We ran r²SCAN on Zn on the Sc sublattice at the Σ5 (310)[001] symmetric tilt GB of Cu3Au-type Al3Sc (substituting for Sc 1.9 Å from the boundary plane, one solute atom per 1.06 nm²) (remark: not checked against measurements) and found that its segregation energy relative to a substitutional site in bulk Al3Sc (negative = favorable segregation) is -0.67 eV.